Simulation summary

NaYSSe in R3m, no. 160 (sheared by +1.5% between the [0001] and [11̄00] axes) was studied in DFT-HSE06, where its E_onset (α = 10 μm⁻¹) equals 3.947 eV, its 589 nm reflectivity equals 16.36 %, its real part of the complex refractive index at 589 nm equals 2.359, its 589 nm extinction coefficient equals 0.000, its real part of the complex refractive index at 193 nm equals 2.594 and its 193 nm extinction coefficient equals 1.145.
ε-Bi2O3 in Pccn (+2% uniaxial strain along [100]) was studied in DD-RSH-CAM, where its E_onset (α = 10 μm⁻¹) equals 4.630 eV, its 589 nm reflectivity equals 14.38 %, its real part of the complex refractive index at 589 nm equals 2.222, its 589 nm extinction coefficient equals 0.000, its real part of the complex refractive index at 193 nm equals 2.619 and its 193 nm extinction coefficient equals 1.312. When unstrained Bi2O3 (P21/c) is measured, the refractive index is 2.45 (at 589 nm).
2H-YCuO₂ in P6₃/mmc, no. 194 ((0001) plane strained biaxially by -4.5%) was studied in r2SCANh, where its E_onset (α = 10 μm⁻¹) equals 3.914 eV, its 589 nm reflectivity equals 13.64 %, its real part of the complex refractive index at 589 nm equals 2.171, its 589 nm extinction coefficient equals 0.000, its real part of the complex refractive index at 193 nm equals 1.599 and its 193 nm extinction coefficient equals 0.470.
Within DFT-r2SCAN, Rb₄TaNb₃N₈ in P4̄, no. 81 is found to have an E_onset (α = 10 μm⁻¹) of 2.752 eV, a 589 nm reflectivity of 22.48 %, a real part of the complex refractive index at 589 nm of 2.803, a 589 nm extinction coefficient of 0.000, a real part of the complex refractive index at 193 nm of 2.202 and a 193 nm extinction coefficient of 1.158.
Na2Se5 in C2/m was studied in DFT-r2SCAN, where its E_onset (α = 10 μm⁻¹) equals 1.528 eV, its 589 nm reflectivity equals 44.31 %, its real part of the complex refractive index at 589 nm equals 4.223, its 589 nm extinction coefficient equals 1.748, its real part of the complex refractive index at 193 nm equals 1.637 and its 193 nm extinction coefficient equals 1.129.
Within DFT-HSE06, Y5AgSe8 in I-4 (+2.25% shear strain between [001] and [100]) is found to have an E_onset (α = 10 μm⁻¹) of 2.978 eV, a 589 nm reflectivity of 26.78 %, a real part of the complex refractive index at 589 nm of 3.145, a 589 nm extinction coefficient of 0.000, a real part of the complex refractive index at 193 nm of 1.954 and a 193 nm extinction coefficient of 1.998.
Within LAK, SnSeO₅ in C2/c, no. 15 is found to have an E_onset (α = 10 μm⁻¹) of 4.364 eV, a 589 nm reflectivity of 9.181 %, a real part of the complex refractive index at 589 nm of 1.869, a 589 nm extinction coefficient of 0.000, a real part of the complex refractive index at 193 nm of 2.032 and a 193 nm extinction coefficient of 0.433.
Within DFT-HSE06, Ga₆As₃P₂Sb in Cm, no. 8 (ε_[001] = +1%, uniaxial) is found to have an E_onset (α = 10 μm⁻¹) of 1.906 eV, a 589 nm reflectivity of 40.33 %, a real part of the complex refractive index at 589 nm of 4.367, a 589 nm extinction coefficient of 0.685, a real part of the complex refractive index at 193 nm of 1.402 and a 193 nm extinction coefficient of 2.796.
Bi3GaS3Te3 in Pm (-1.2% biaxial strain in the (001) plane) was studied in rev-vdW-DF2, where its E_onset (α = 10 μm⁻¹) equals 1.424 eV, its 589 nm reflectivity equals 52.64 %, its real part of the complex refractive index at 589 nm equals 5.035, its 589 nm extinction coefficient equals 2.470, its real part of the complex refractive index at 193 nm equals 1.141 and its 193 nm extinction coefficient equals 1.409.
Ga2SSe2 in I41md (at 2 GPa) was studied in DFT-r2SCAN, where its E_onset (α = 10 μm⁻¹) equals 3.522 eV, its 589 nm reflectivity equals 20.00 %, its real part of the complex refractive index at 589 nm equals 2.618, its 589 nm extinction coefficient equals 0.000, its real part of the complex refractive index at 193 nm equals 2.385 and its 193 nm extinction coefficient equals 2.161.
Within DFT-HSE06, HfZr3S6Se2 in P3m1 is found to have an E_onset (α = 10 μm⁻¹) of 2.125 eV, a 589 nm reflectivity of 33.09 %, a real part of the complex refractive index at 589 nm of 3.652, a 589 nm extinction coefficient of 0.439, a real part of the complex refractive index at 193 nm of 2.446 and a 193 nm extinction coefficient of 1.826.
NaLi₃ZrSe₂S₂ in Cmm2, no. 35 was studied in r2SCAN0+SOC, where its E_onset (α = 10 μm⁻¹) equals 5.226 eV, its 589 nm reflectivity equals 10.42 %, its real part of the complex refractive index at 589 nm equals 1.953, its 589 nm extinction coefficient equals 0.000, its real part of the complex refractive index at 193 nm equals 2.395 and its 193 nm extinction coefficient equals 1.292.